| crystal | symmetry | case | functional | result |
|---|---|---|---|---|
| ordered GaSb0.5P0.5 | I-42d | Sb_{Ga} | HSE06 | (+1/+2) CTL above the VBM 0.59 eV; (+1/+2) CTL below the CBM 1.01 eV; (0/+1) CTL above the VBM 0.88 eV; (0/+1) CTL below the CBM 0.72 eV |
| Zr1.5Nb1.5Zn3N | Fd-3m | disordered solid solution | r2SCAN | average volume per atom 14.9 Å^3/atom |
| spinel ZnSc2O4 | - | Li_{Zn}, defect formation energy minimized over growth conditions | r2SCAN with HSE06 band edges | formation energy at the VBM for charge state +1 2.12 eV; formation energy at the VBM for charge state 0 2.26 eV; formation energy at the VBM for charge state -1 2.70 eV |
| wurtzite aluminum nitride | P6_3mc | Ge_{Al}–Ge_{Al} pair | PBE0 | E_b (Ge_{Al}^{•} + Ge_{Al}^{•} -> (Ge_{Al}–Ge_{Al})^{••}, energy cost of separating the pair) -0.57 eV; E_b (Ge_{Al}′ + Ge_{Al}^{•} -> (Ge_{Al}–Ge_{Al})^{×}, energy cost of separating the pair) 0.71 eV |